{"compound": "gas-phase abstraction from Zn(C2H5)2 by atomic oxygen to form Zn(C2H4)(C2H5) and OH", "method": "PW6B95-D3(BJ)//ωB97X-D3(BJ)", "remark": "the same calculation in ωB97M-V missed its lab check on activation energies; the saddle lies below the separated products", "298 K activation enthalpy for the triplet channel measured from the separated-reactant asymptote [kJ mol⁻¹]": -106.6}
{"compound": "WCl* → W* + Cl* on Si-terminated tetragonal WSi2(112) with 4.8 preadsorbed I atoms per nm²", "system": "A = 1.24 nm²", "method": "harmonic transition-state theory on optB88-vdW//rev-vdW-DF2", "remark": "the same calculation in rev-vdW-DF2 missed its lab check on clean surfaces' barriers; the saddle has no imaginary mode on a rigid slab; the surface itself rearranges; the layer rearranges into a higher form than its reference, and a lower one may exist", "log10 k_fwd (s⁻¹) at 200 °C": 7.9, "log10 k_fwd (s⁻¹) at 300 °C": 8.7, "log10 k_fwd (s⁻¹) at 400 °C": 9.2}
{"compound": "dissociation of adsorbed HCHO into adsorbed CH2 and O on Rh(111) with 1.9 preadsorbed Cp ligands per nm²", "system": "A = 1.57 nm²", "method": "harmonic transition-state theory on RPBE//rev-vdW-DF2", "remark": "any barrier to entering the layer is left out", "log10 of the unblocked reaction probability per gas-surface encounter at 300 °C (no blocking by the layer)": -11.6}
{"compound": "hydroxyl-free, siloxane-reconstructed α-quartz SiO2(0001) surface", "system": "C atom (in C3H8N; bonded to 2 H, C and N) of the adsorbed product of the step Hf(NEtMe)4 → Hf(NEtMe)3* + NEtMe*, adsorbed at a surface density of 0.70 × 10¹⁴ per cm²", "method": "r2SCAN ΔSCF on r2SCAN+rVV10 geometries", "remark": "its lab check passed, but had no case like this; the product may have lower forms", "C 1s binding energy (referenced to the vacuum level of the adsorbate-free surface, calibrated to one measured line) [eV]": 291.60}
{"compound": "the reaction Ir(CH2CHCH2)(CO)3* → Ir(CH2CCH2)(CO)3* + H* on Ir(211) precovered with 5.5 H per nm²", "system": "1.82 nm² cell", "method": "harmonic transition-state theory on optB88-vdW//rev-vdW-DF2", "remark": "the same calculation in rev-vdW-DF2 missed its lab check on clean surfaces' barriers; an adsorbed state may be short-lived; it may split as it lands; may be too fast, as any rise to the separated fragments isn't counted", "log10 k_fwd (s⁻¹) at 200 °C": 9.3, "log10 k_fwd (s⁻¹) at 300 °C": 9.8, "log10 k_fwd (s⁻¹) at 400 °C": 10.1}
{"compound": "amorphous La2Si2O7", "system": "reaction Si-O + NH3 → Si-NH2 + H-O of one molecule with one Si-O bond, at one 1.61 Å bond picked as typical, with the attacked Si bonded to 4 O, and the leaving O to 1 Si and 2 La at angles of 95° and 139° to the bond", "method": "rev-vdW-DF2 on r2SCAN+rVV10 geometries", "remark": "the same calculation in r2SCAN+rVV10 missed its lab check on reaction energies; a learned potential made the glass; other bonds change too; the search is unsure in glasses with a metal; the attacked bond doesn't fully break", "energy of the product minus that of the free molecule plus the empty glass [eV]": 0.86}
{"compound": "Cl-for-H exchanged 4H-SiC(0001) (9.2 per nm²) starting from one H on every top Si", "system": "removal of one surface atom as SiCl(g), cell area 0.98 nm²", "method": "HSE06//r2SCAN+rVV10", "remark": "not checked against measurements; a rebuilt layer, which a real surface needn't reach; an upper bound; on the hexagonally stacked one of this polytype's two terraces", "energy cost of removal at the easiest site found, with any ligands abstracted from the surface [eV]": 8.19}
{"compound": "pristine anatase TiO2(101)", "system": "ordered monolayer of the alcohol C10H5F17O (R-OH → RO* + H*, R = 1H,1H,2H,2H-perfluorodecyl, H* on a surface anion), Γ = 3.45 molecules nm⁻², 2/cell", "method": "BEEF-vdW on rev-vdW-DF2 geometries", "remark": "this kind of calculation missed its lab check; such changes were mostly too negative; protons moved, so the layer isn't quite the equation's product", "vacuum level shift ΔE_vac on coating, excluding band bending [eV]": -0.80}
{"compound": "interstitial H in amorphous In-Hf-Zn oxide (In:Hf:Zn = 3:1:2)", "system": "mean over sites", "method": "HSE06", "remark": "a learned potential made the glass; not checked against measurements; in r2SCAN it would probably ionise first at some sites", "lowest barrier for a single H hop between metal atoms, charge state -1 [eV]": 0.96, "lowest single-hop barrier from metal-bound H to hydroxyl, charge state -1 [eV]": 1.07}
{"compound": "interstitial H near the Al2O3/InP(001) interface, the InP being In-terminated", "system": "9.1 Å into the InP from interface 1, the upper cation-terminated (001) face of InP against Al2O3, bonded to 1 P at charge +1, bonded to 1 In at charge -1", "method": "r2SCAN", "remark": "one site in one model; its depth differs with its charge; the same calculation in HSE06 missed its lab check", "E(+1/-1) − EV, with EV of InP [eV]": 0.99}
{"compound": "α-phase Ga2O3 (R-3c) where Hf occupies 1.56% of the Ga sites, dopant density 6.5 × 10²⁰ cm⁻³", "system": "periodic dopants in charge state q = 0, undoped lattice parameters from r2SCAN, w/o SOC", "method": "TASK on r2SCAN geometries", "remark": "the same calculation in HSE06 missed its lab check", "calculated doping-induced band gap change between the host-like band edges [eV]": 0.040}
{"compound": "C54-TiSi2(001), restructured from the clean surface, after adsorbing 5.1 S per nm²", "system": "cell area 1.57 nm²", "method": "r2SCAN+rVV10", "remark": "a rebuilt layer, which a real surface needn't reach; from a provisional projection", "mean ICOHP of the intact back bonds to Si, Ti before the modification (surface Si bonded to 1 S of the added atoms) [eV]": -2.61, "mean ICOHP of the intact back bonds to Si, Ti after the modification (surface Si bonded to 1 S of the added atoms) [eV]": -2.26}
{"compound": "polar orthorhombic (Pca21) Hf0.5Zr0.5O2 with Sr on 3.12% of the cation sites and W on 3.12% of the cation sites", "system": "stress-free, one quasi-random Hf15Zr15SrWO64 cell, single domain, axis 1 the long one and 3 along the polarization as counted from fluorite", "method": "r2SCAN+rVV10", "e33^clamped-ion [C m⁻²]": 0.63, "internal-relaxation part of the piezoelectric stress coefficient e33 [C m⁻²]": -2.32, "C33 (clamped-ion) [GPa]": 434}
{"compound": "amorphous gallium-zinc oxide (5:1 Ga:Zn)", "system": "O atom (bonded to 3 Ga; 2.94 Å from the defect) at an O vacancy (charge +2; the missing O was bonded to 3 Ga; nearest metals Ga at 2.1 Å, Ga at 2.6 Å, Ga at 2.7 Å, Ga at 2.9 Å and Ga at 3.8 Å)", "method": "LAK on r2SCAN geometries", "remark": "such values missed their lab check; a learned potential made the glass; includes a lasting rearrangement of the glass", "¹⁷O quadrupolar coupling constant C_Q [MHz]": 6.36}
{"compound": "gas-phase ion-pair formation e⁻ + HfF2(NMe2) → HfF2⁻ + NMe2⁺ (rearranged) + e⁻", "method": "CCSD(T)//ωB97X-D3(BJ)", "remark": "not checked against measurements", "Eth (thermochemical, 0 K) [eV]": 8.78}
{"compound": "amorphous In-Ga-Zn oxide (In:Ga:Zn = 1:1:2)", "system": "Zn atom (bonded to 4 O; 3.76 Å from the defect) at interstitial H (charge -1; as H on metal; nearest metals Zn at 1.6 Å, In at 1.9 Å, Ga at 2.5 Å, Ga at 3.0 Å and Ga at 3.4 Å)", "method": "LAK on r2SCAN geometries", "remark": "such values missed their lab check; a learned potential made the glass; usually not the lowest form at this charge; includes a lasting rearrangement of the glass", "C_Q(⁶⁷Zn) [MHz]": -27.1}
{"compound": "thermal ALD of Ru on Ru(0001) from Ru(hfac)2(CO)2, then HCOOH", "system": "doses: 10 Pa for 2 s then 100 Pa for 10 s, with 5 s purges, hfac: hexafluoroacetylacetonate", "method": "a mean-field microkinetic model on RPBE//rev-vdW-DF2 (worse than guessing on published processes)", "remark": "this model missed its lab check; the model has no sink for the precursor's carbon, so any that stays limits growth; no growth of Ru; that may be false, as this functional puts deposition too far uphill", "net areal density of Ru atoms added per cycle at 100 °C [atoms/nm²]": 0.00, "net areal density of Ru atoms added per cycle at 200 °C [atoms/nm²]": 0.00, "net areal density of Ru atoms added per cycle at 300 °C [atoms/nm²]": 0.00, "net areal density of Ru atoms added per cycle at 400 °C [atoms/nm²]": 0.00}
{"compound": "gaseous TiMeF2", "system": "name: difluoro(methyl)titanium", "method": "binary-encounter-Bethe (BEB) theory on G0W0 levels//ωB97X-D3(BJ)", "remark": "not checked against measurements", "total electron ionization cross section at 70 eV [Å²]": 8.90, "total electron ionization cross section at 100 eV [Å²]": 9.11, "total electron ionization cross section at 200 eV [Å²]": 7.85, "total electron ionization cross section at 500 eV [Å²]": 4.95, "total electron ionization cross section at 1000 eV [Å²]": 3.10}
{"compound": "α-Al2O3", "system": "point defect Hg_{Al}, charge +1, spin 1, about C3 symmetry, nucleus: O with 3 Al at 1.87 to 2.03 Å and 1 Hg at 2.17 Å, 2.17 Å from the atom with the most spin, mean of 3 alike", "method": "r2SCAN on HSE06 geometries", "remark": "in a test radical the isotropic part was over 25% off the all-electron value", "isotropic hyperfine interaction with the oxygen-17 nucleus [MHz]": -27.5, "anisotropic ¹⁷O hyperfine coupling constant b (A∥ = a + 2b) [MHz]": -21.2}
{"compound": "layered hexagonal (held flat) Al0.67Sc0.33N with As on 8.33% of the anion sites", "system": "stress-free, one quasi-random Al32Sc16N44As4 cell", "method": "r2SCAN", "remark": "the same calculation in HSE06 missed its lab check", "calculated energy gap (counting any defect levels) [eV]": 1.30}
{"compound": "gas-phase protonolysis TS for RuF5 + CH3CH(CH3)OH → Ru(CH3CH(CH3)O)F4 + HF", "system": "quartet (S = 3/2) route", "method": "ωB97X-D3(BJ)", "incipient H–F bond distance [Å]": 1.05, "BO_Mayer(H–F) of the forming bond": 0.67}
{"compound": "amorphous indium-zinc oxide (2:1 In:Zn)", "system": "O atom (bonded to 3 In and 1 Zn; 2.71 Å from the defect) at an O vacancy holding one H (charge -1; as H on metal; the missing O was bonded to 2 In and 2 Zn; nearest metals Zn at 2.1 Å, Zn at 2.2 Å, In at 2.5 Å, In at 2.5 Å and In at 3.2 Å)", "method": "r2SCAN", "remark": "not checked against measurements; a learned potential made the glass; the structure isn't a minimum in HSE06; it may ionize in a larger cell; metals trap two of the electrons, and in HSE06 such forms are almost never as stable as charge +1; includes a lasting rearrangement of the glass; without the cell's charged background, about 0.2 eV higher per unit of positive charge; with the core hole its sign may differ", "initial-state O 1s core-level binding energy shift relative to the O average in the defect-free film [eV]": 0.54, "O 1s BE shift (initial state only, same atom, defective minus pristine) [eV]": 0.19}
{"compound": "bare monoclinic ZrO2(-111)", "system": "ordered monolayer of the thiol C7H8S (R-SH → RS* + H*, R = benzyl, H* on a surface anion), 2.25 molecules per nm², 1 per cell", "method": "optB88-vdW on rev-vdW-DF2 geometries", "remark": "not checked against measurements", "per-molecule reaction energy ΔEr (from the uncoated surface and gaseous reactant, ΔEr < 0 favorable) [eV]": -2.08}
{"compound": "amorphous InGaZnO_x (In/Ga/Zn molar ratio 1/3/2)", "system": "Zn atom (bonded to 4 O; 4.00 Å from the defect) at an O vacancy (charge +2; the missing O was bonded to 2 Ga and 1 Zn; nearest metals Ga at 1.9 Å, Zn at 2.6 Å, Ga at 2.6 Å, Ga at 3.3 Å and Zn at 3.4 Å)", "method": "r2SCAN", "remark": "such values missed their lab check; a learned potential made the glass", "C_Q(⁶⁷Zn) [MHz]": 27.5, "EFG tensor asymmetry": 0.70}
{"compound": "reaction H2O* + O* → 2 OH* on Si-terminated HfSi(210) (axes b < c < a)", "method": "r2SCAN+rVV10//rev-vdW-DF2", "remark": "not checked against measurements", "reaction energy E_rxn, non-interacting separate adsorbates [eV]": 0.29}
{"compound": "Al/Al(111), single adatom at a B-type step with alternating Al and Mg edge atoms", "method": "transition-state theory on r2SCAN+rVV10", "remark": "this method missed its lab check on barriers; the added element's arrangement is assumed", "terrace diffusion hop rate per path at 25 °C [s⁻¹]": 9.9e+10}
{"compound": "amorphous InGaZnO_x (In/Ga/Zn molar ratio 1/3/6)", "system": "O atom (bonded to 1 Ga and 2 Zn; 1.66 Å from the defect) at interstitial H (charge -1; as a hydroxyl; nearest metals Zn at 2.3 Å, Zn at 2.3 Å, Zn at 2.6 Å, Zn at 2.7 Å and In at 2.8 Å)", "method": "r2SCAN", "remark": "such values missed their lab check; a learned potential made the glass; metals trap two of the electrons, and in HSE06 such forms are almost never as stable as charge +1", "¹⁷O quadrupolar coupling constant C_Q [MHz]": 4.73, "EFG tensor asymmetry": 0.77}
{"compound": "a regular O atom near the interface of HfO2 on Si(001)", "system": "1.2 Å into the amorphous HfO2 from interface 2, the lower (001) face of Si against HfO2, total charge +1, reaction: H in a bond of the channel → H on the interface's O", "method": "HSE06 + transition-state theory with a kT/h prefactor", "remark": "one path at one site in one model; not checked against measurements", "base-10 logarithm of the reverse rate constant (s⁻¹) including zero-point energy at 125 °C": -8.8, "base-10 logarithm of the reverse rate constant (s⁻¹) including zero-point energy at 400 °C": 0.3}
{"compound": "wurtzite GaN with 4.17% Li and 4.17% Nb on the cation sublattice", "system": "zero external stress, single Ga44Li2Nb2N48 SQS cell, concerted ferroelectric switching via layered hexagonal geometry", "method": "r2SCAN", "remark": "the same calculation in r2SCAN+rVV10 missed its lab check; real films switch at far lower fields", "forward intrinsic coercive field (maximum-slope estimate from the switching path) [MV/cm]": 32.6, "intrinsic Ec from the steepest slope of the path (backward) [MV/cm]": 31.1}
{"compound": "amorphous InGaZnO4 surface with 6.9 OH groups per nm²", "system": "gain peak (mostly the O-H stretch of OH bonded to two Zn) in the infrared difference spectrum (after less before, reacting groups only, field normal to the surface, 20 cm-1 line width) of the step O-H* + O-SiH2(NEt2)* → (O)2SiH2* + HNEt2 (earlier: SiH2(NEt2)2 binds at O-H and loses NEt2 as HNEt2), simulation cell of 1.2 nm²", "method": "r2SCAN+rVV10", "remark": "such values missed their lab check in r2SCAN+rVV10; one small patch, and a learned potential made the glass; the product may have lower forms", "harmonic frequency [cm^-1]": 3769}
{"compound": "bixbyite In2O3", "space_group": "Ia-3", "system": "Al on In's site next to Mo on In's site, in its lowest form at each charge", "method": "HSE06", "remark": "not checked against measurements", "P_min (q = +3, EF at VBM), lowest principal value of the elastic dipole tensor Pij (P > 0 for expansion) [eV]": -13.1, "second-largest principal value of the elastic dipole tensor Pij at q = +3 with the Fermi level at the valence band edge (positive sign for expansion) [eV]": -9.2, "largest principal value of the elastic dipole tensor in charge state +3 with the Fermi level at the VBM (positive for lattice expansion) [eV]": -7.4}
{"compound": "bare Au(111)", "system": "ordered monolayer of the carboxylic acid C12H24O2 (R-COOH → RCOO* + ½ H2, R = undecyl), 5.49 molecules per nm², 2 per cell", "method": "optB88-vdW on rev-vdW-DF2 geometries", "remark": "not checked against measurements; without the herringbone reconstruction", "per-molecule reaction energy ΔEr (from the uncoated surface and gaseous reactant, ΔEr < 0 favorable) [eV]": -1.11}